Calculated properties

According to PBE, B2 NiMn [Pm-3m] has an average DOS within approximately ±0.2 eV of the Fermi level of 0.716 states/eV per atom, a ⟨vF⟩ of 3.643 10⁵ m/s, a spin polarization around the Fermi energy of -50.90 % and a highest spin moment of any atom of 3.854 μB.